| compound | theory | result |
|---|---|---|
| wide sample 1 of the Si/amorphous Ti0.50Si0.50 interface with S in place of Si at site 7 of layer 1 (surrounded by 4 Ti and 3 Si) | r2SCAN (VASP, unrelaxed) | impurity segregation energy from the bulk -1.08 eV; change in n-type Schottky barrier height -0.000773 eV |
| Al migration along the Si⁰-Si³⁺-O path at the Si(110)/SiO2 interface (model E, entry 2, Si-Si bond length 2.30 Å, Si-O-Si angle 121°) in the +1 charge state | PET-MAD (a learned potential) | formation energy referenced to the atom in crystalline Si and the host in the same charge state 0.683 eV; final-state energy relative to the initial state of the hop 1.48 eV |
| O2 on W(110), with oxygen at 3/4 ML | the mean of r2SCAN and BEEF-vdW | energy barrier for O2 dissociation 0.00 eV; ΔE for dissociative adsorption of O2 -7.14 eV; work function of the surface before the arrival of O2 5.97 eV |
| oxygen adsorbed on a single atomic layer of vanadium on copper (111) | PET-MAD (a learned potential) | O adsorption energy at 1/4 ML coverage -6.11 eV; adsorption energy of oxygen on increasing the coverage from 1/4 to 1/2 ML -5.36 eV; adsorption energy of oxygen on increasing the coverage from 1/2 to 1 ML -3.99 eV; ω_⊥ of adsorbed O at θ = 1/4 ML 564 cm⁻¹ |
| B for Si in plane 4 (site 4, with 4 Si as neighbours) at a contact of amorphous Ti0.50Si0.50 on Si, sample 9 | HSE06 + SOC | impurity segregation energy from the bulk -1.10 eV; change in n-type Schottky barrier height 0.573 eV |
| Ru (10-12) grain boundary with substitutional S at both the loose and tight sites in a 2-fold supercell | PET-MAD (a learned potential) | per-defect segregation energy -0.414 eV; grain boundary excess energy 0.352 J m-2; excess volume V_ex 0.905 Å |
| a Σ3(112) grain boundary in Ir with B in hole 1, in a 2-fold cell | LDA (SIESTA, on a learned potential's structure, single-ζ) | specific grain boundary resistance 0.5218 fΩ m² |
| O/Au(111) at -2% strain | PET-MAD (a learned potential) | O adsorption energy at 1/4 ML coverage -0.535 eV; adsorption energy of oxygen on increasing the coverage from 1/4 to 1/2 ML -0.105 eV; adsorption energy of oxygen on increasing the coverage from 1/2 to 1 ML 1.66 eV; ω_⊥ of adsorbed O at θ = 1/4 ML 387 cm⁻¹ |
| Σ11(113) grain boundary in copper with carbon both occupying interstice 1 and replacing the host atom at the large-volume site | PET-MAD (a learned potential) | per-defect segregation energy -1.09 eV; grain boundary excess energy -2.95 J m-2; excess volume V_ex 1.38 Å |
| O2 on Os(0001) subjected to -2.2% strain in the presence of 3/4 ML of O adatoms | r2SCAN (VASP, free layers: 2, layers: 4) | energy barrier for O2 dissociation 0.84 eV; ΔE for dissociative adsorption of O2 -2.18 eV; work function of the surface before the arrival of O2 6.09 eV |
| beryllium jump along Si⁰→Si³⁺→O in -1.5% strained Si(111)/SiO2 interface model E (entry 1: Si-Si distance 2.33 Å, Si-O-Si angle 114°) | PET-MAD (a learned potential) | defect formation energy relative to the atom in c-Si -0.383 eV; E_mig 1.43 eV |
| Σ = 19 (331) copper grain boundary | LDA (Quantum ESPRESSO, on a learned potential's structure) | grain boundary excess energy 1.02 J m-2 |
| Σ7(123) grain boundary in Cu with S at interstitial site 1 and S substituted at the tight site | PET-MAD (a learned potential) | per-defect segregation energy -0.964 eV; excess volume V_ex 1.63 Å |
| atomic oxygen on an Os monolayer on Ir/Os(0001) at a strain of +3% | PET-MAD (a learned potential) | O adsorption energy at 1/4 ML coverage -4.13 eV; adsorption energy of oxygen on increasing the coverage from 1/4 to 1/2 ML -3.34 eV; adsorption energy of oxygen on increasing the coverage from 1/2 to 1 ML -2.78 eV; ω_⊥ of adsorbed O at θ = 1/4 ML 487 cm⁻¹ |
| the insertion of InH into ClH2Si-Cl | CCSD(T) (Psi4, jul-cc-pV(D+d)Z) | insertion TS energy relative to isolated reactants 68.02 kJ/mol; E(products) − E(reactants) -46.35 kJ/mol |
| As_Si at the a-Ti0.50(Si,Ge)0.50/Si0.5Ge0.5 interface (wide sample 3, layer 4, site 3, nearest neighbors: 2 Ge, 2 Si) | a tunnelling model on r2SCAN (VASP, relaxed) | log10(ρc [Ω·cm²]) -9.27 |
| selenium dopant occupying germanium site 3 in atomic plane 3, surrounded by 1 Ti, 1 Ge and 2 Si atoms, in sample 3 of the interface between Si0.5Ge0.5 and amorphous Ti0.62(Si,Ge)0.38 | r2SCAN (VASP, relaxed) | impurity segregation energy from the bulk -2.03 eV; change in n-type Schottky barrier height -0.464 eV; ΔV on dopant incorporation 0.783 Å3 |
| As for Si in plane 4 (site 1, with 4 Si as neighbours) at a contact of amorphous Ti0.50Si0.50 on Si, sample 11 | a tunnelling model on r2SCAN (VASP, relaxed, k points: 6) | log10(ρc [Ω·cm²]) -9.41 |
| AlH + H3Si–NH2 insertion reaction | ωB97M-V (Psi4, def2-TZVPD) | complex binding energy 41.56 kJ/mol; E(products) − E(reactants) -159.56 kJ/mol |
| atom of aluminum inserted among 1 Mo and 5 Si neighbours in a void of the amorphous Mo0.33Si0.67 contact film on Si (sample no. 3, site no. 2) | HSE06 + SOC | impurity segregation energy from the bulk -1.23 eV; change in n-type Schottky barrier height -0.0387 eV |
| B substituting for Si in atomic layer 2 of the interface between amorphous Hf0.50Si0.50 and Si (site 1, coordinated by 1 Hf and 4 Si, sample 3) | PET-MAD (a learned potential, unrelaxed) | impurity segregation energy from the bulk -0.487 eV |
| Te hopping along O-Si⁴⁺-O at a Si(001)/SiO2 interface, model A (around 29: Si-O-Si 148° and 165°) | PET-MAD (a learned potential) | defect formation energy relative to the atom in c-Si 1.38 eV; E_mig 3.25 eV |
| (10-15) GB in Ru with O occupying interstitial sites 1 and 2 and substituting for Ru at both the expanded and compressed sites | PET-MAD (a learned potential) | per-defect segregation energy -1.79 eV; grain boundary excess energy -1.73 J m-2; excess volume V_ex 1.00 Å |
| oxygen on a monolayer of Ni on Pd on Ru(0001) at -2.5% strain | PET-MAD (a learned potential) | O adsorption energy at 1/4 ML coverage -4.19 eV; adsorption energy of oxygen on increasing the coverage from 1/4 to 1/2 ML -3.49 eV; adsorption energy of oxygen on increasing the coverage from 1/2 to 1 ML -1.90 eV; ω_⊥ of adsorbed O at θ = 1/4 ML 451 cm⁻¹ |